Computed values

With r2SCAN+rVV10, we obtain for Se2S (#1) a NN Se–S separation of 2.20 Å and a shortest Se–Se distance of 2.35 Å.
Calculations on GeOF2 (#12) with HSE06 yield a computed band gap of 6.13 eV.
Calculations on HfIrPdIn (F-43m) with r2SCAN yield an avg. Bader vol. (Hf) of 12.8 Å3, an avg. Bader vol. (Ir) of 22.7 Å3, an avg. Bader vol. (Pd) of 18.1 Å3 and an avg. Bader vol. (In) of 15.5 Å3.
With r2SCAN, we obtain for In4ZnAg (#123) a real part of the dielectric function at 633 nm of -36 and an ε_2 at 633 nm of 20.